Simulation summary

Calculations on interstitial Ti in monoclinic HfO2 [P21/c] (in its lowest form at each charge) with HSE (remark: not checked against measurements) yield a relaxation volume in charge state +3 with the Fermi level at the valence band maximum of 8.9 Å^3 and a relaxation volume ΔV_rel of the +3 charge state, Fermi energy at the conduction band edge of 9.1 Å^3.
With r²SCAN, we obtain for a stack of monoclinic HfO2(010) between TiN(001) electrodes with 7.5 more O per nm² (interface #1) (remark: one small model of the interface; the same calculation in HSE06 failed its lab check on electron barriers) a metal/oxide valence band offset, E_F − E_V(oxide) of 2.65 eV.
Calculations on wurtzite-structure AlN with 33.3% of its cation sites occupied by Lu ((0001) film, -3% biaxial strain, one Al32Lu16N48 SQS) with HSE06 on r2SCAN+rVV10 geometries (remark: this method missed its lab check) yield a theoretical electronic band gap (counting any defect levels) of 4.45 eV.
Calculations on Ti(C6H6)2 adsorbed on Al-terminated γ-TiAl(110) with rev-vdW-DF2 yield a ΔZPE_ads of 0.03 eV, a net Bader charge of the adsorbate of 0.07 e, a work-function difference between the surface with and without the adsorbate, one adsorbate per 1.83 nm² of -0.61 eV and a highest harmonic vibrational frequency of the adsorbate of 3126 cm⁻¹.
Calculations on an O atom (bonded to 1 Ga and 2 Zn at 1.83 to 1.96 Å) in low-density a-InGaZnO4 (ρ = 5.24 g/cm³) (quenched structure 8, no defects) with r²SCAN (remark: such values missed their lab check; a learned potential made the glass) yield a nuclear quadrupole coupling constant C_Q of ¹⁷O of 4.75 MHz and a quadrupolar asymmetry of 0.52.
Calculations on dissociative electron attachment to gas-phase ReOCl3 yielding ReOCl2⁻ + Cl with CCSD(T)//ωB97X-D3(BJ) (remark: not checked against measurements; some of this molecule's thresholds have a large triples correction) yield an E_th (thermochemical, 0 K) of 0.95 eV.
Calculations on the reaction Si-O + H2 → Si-H + H-O of one molecule with one Si-O bond in amorphous SiOCN with 11% H (modelled as Si40O40N18C10H14) (at one 1.63 Å bond picked as typical, with the attacked Si bonded to 3 O and 1 C, and the leaving O to 2 Si at an angle of 160° to the bond, with the molecule beside it, before it reacts) with r2SCAN+rVV10 (remark: the glass is a bond-switching model) yield an atoms-in-molecules (AIM) charge on the Si undergoing attack of 3.14 e, a Bader charge on the leaving O atom of -1.64 e, a Bader effective charge of the attacking H atom from the molecule of 0.00 e and a Bader charge of the transferred hydrogen of -0.01 e.
Calculations on a free-standing 0.77 nm diameter [110] nanowire of TaP [I41md] (14 atoms per repeat, as Ta7P7) with PBEsol on rescaled r2SCAN geometries (remark: this method missed its lab check on elements' work functions; partly reconstructed from the ideal cut) yield a work function of 4.48 eV.
Calculations on an intermediate minimum on the potential energy surface for the gas-phase ligand exchange TiBr4 + Al(C2H5)3 → Ti(C2H5)Br3 + Al(C2H5)2Br (singlet state, after bond formation but before bond cleavage) with PW6B95-D3(BJ)//ωB97X-D3(BJ) (remark: not checked against measurements) yield a relative enthalpy at 298 K (vs. separated reactants) of -65.4 kJ mol⁻¹.
With PBEsol + Landauer transport, we obtain for the Σ55 (756)[11-2] symmetric tilt grain boundary in fcc Rh (remark: the same calculation in r2SCAN missed its lab check) an area-specific resistance of 0.300 fΩ m², a mean reflection coefficient for electrons of 39.9 % and a Landauer–Büttiker conductance per unit area of 1.331 ×10¹⁵ S/m².
With ωB97M-V//ωB97X-D3(BJ), we obtain for the gas-phase dissociative electron attachment e⁻ + Co(CO)(NO)(OH2) → Co(NO)(OH2)⁻ (as loosely held pieces) + CO (remark: not checked against measurements; unsure, as CCSD(T) disagrees; spin-contaminated) an E_th (thermochemical, 0 K) of 0.63 eV.
With r2SCAN + T-matrix and Boltzmann transport, we obtain for vanadium at the Si position in zinc-blende GeSi [F-43m] (ordered model, q = -1, spin moment 2 μ_B, without phonon-carrier scattering, n_def = 1×10²⁰ cm⁻³) (remark: this method missed its lab check on dopants that give free carriers; leaves out scattering by the defect's spin or reorientation; the real, disordered material conducts heat much less well) an average phonon-defect scattering rate at 0.5 THz due to force-constant changes only of 0.025 ns⁻¹, an average phonon-defect scattering rate at 1 THz due to force-constant changes only of 0.44 ns⁻¹, an average phonon-defect scattering rate at 1.5 THz due to force-constant changes only of 2.9 ns⁻¹, an average phonon-defect scattering rate at 2 THz due to force-constant changes only of 16 ns⁻¹, an average phonon-defect scattering rate at 3 THz due to force-constant changes only of 130 ns⁻¹ and an average phonon-defect scattering rate at 4 THz due to force-constant changes only of 66 ns⁻¹.